Crystal, Symmetry, Case, Theory, Remark, Result
cubic Ra2CaWO6(110) slab, Fm-3m, t_film = 9.0 Å, DFT-HSE06, -, calculated smallest direct gap 3.548 eV
monoclinic Ni2V2O7, C2/c, -, r2SCAN+rVV10, not the ground state, enthalpy of formation -2.06 eV per atom
monoclinic AlB5P5As, Pm, -, DFT-r2SCAN, -, lattice constant a 5.837 angstrom; unit-cell parameter b 3.322 angstrom; lattice parameter c 8.262 angstrom
orthorhombic GdRu2B2(001) slab, Fddd, t_film = 9.7 Å, DFT-HSE06, -, mean density of states in a window of roughly ±0.2 eV centred on EF 0.145 states/eV per atom; spin polarisation in the vicinity of the Fermi level 6.23 %; largest single-site spin moment (m_max) 7.069 Bohr magnetons
cubic KCuF3, -, "neutral H in an interstitial position, 40-atom supercell", DFT-r2SCAN, -, maximum displacement of a host atom from its unrelaxed position 0.336 angstrom
hexagonal W2Ir3Co3, P-6m2, "Rh at the Ir position, 11.1% Rh-doped", DFT-PBEsol, -, lattice constant a 5.343 angstrom; lattice parameter c 4.180 angstrom; ⟨d⟩ from the doped site to its 12 NNs 2.636 angstrom; ΔV/V (per-atom volumes) -0.243 %
Si3GeC4, Amm2, -, DFT-r2SCAN, -, density 3.806 g/cm³; nearest-neighbor distance averaged over all atoms 1.878 angstrom; lattice constant a 3.112 angstrom; unit-cell parameter b 7.514 angstrom; lattice parameter c 7.648 angstrom; average nearest-neighbor distance around Si (CN = 4) 1.891 angstrom
Mg8PdAu2, Immm, -, PET-OMat-S (machine-learned potential), -, volume 19.4 Å³ per atom
Ba2CuZnO4, P4/mmm, "Ga substituting for Zn, 1 in 4", DFT-HSE06, doubtful, mean density of states in a window of roughly ±0.4 eV centred on EF 0.143 states/eV per atom
trigonal Ge, P-3m1, "Be substitutional, 1 in every 36 substituted", PET-OMat-S (machine-learned potential), -, substitution energy 0.93 eV
tetragonal Ag5Al2(110) slab, I4/mmm, t_film = 8.7 Å, PET-MAD-S 1.6 (machine-learned potential), -, specific surface energy 1.01 J/m²
monoclinic Cu4Al, P21/m, -, MACE-MPA-0 (machine-learned potential), -, enthalpy of formation -0.16 eV per atom